First-principles data

r2SCAN run on amorphous Zn71Sn29 oxide (remark: a learned potential made the glass) finished: static dielectric constant = 14.4
r2SCAN run on amorphous Si59B24Al17 oxide (remark: a learned potential made the glass) finished: static dielectric constant = 4.06